Q: What does PBE0-D3(BJ) give for the gas-phase reaction GaMe2(NHtBu) → GaMe2 + NHtBu?
A: The initial-state Ga-N bond length for the ligand that is lost is 1.821 Å, the total Wiberg-Mayer bond index to the leaving ligand is 1.05, the relaxed force constant of the bond that breaks is 348 N/m, the QTAIM charge of the leaving ligand in the reactant is -0.56 e and the ΔE_elec for dissociation into unrelaxed fragments is 366 kJ/mol.

Q: What does r²SCAN+rVV10 give for Al(NMe2)3 adsorbed on Ru(0001), with a quarter layer of O in hcp hollows (2×2) (molecular adsorption, coverage 0.99 nm⁻²)?
A: The net charge of the adsorbed species by Bader partitioning is 0.60 e and the change in work function on adsorption (ΔΦ) is -1.16 eV.

Task: estimate the CCSD(T)//ωB97X-D3(BJ) result for the W⁺ + NO + 2e⁻ product channel in the electron ionization of gas-phase W(NO) (remark: not checked against measurements; a large triples correction; a ground state's spin is unsure).
Answer: 0 K thermochemical threshold energy 10.55 eV

Q: What does ωB97M-V//ωB97X-D3(BJ) give for gaseous HfF2 (name: hafnium difluoride) (remark: the spin-orbit correction may lower a closed shell slightly too much)?
A: The energy change on structural relaxation of the cation after vertical ionization is -0.26 eV and the anion relaxation energy (E_relaxed − E_neutral geometry) is -0.16 eV.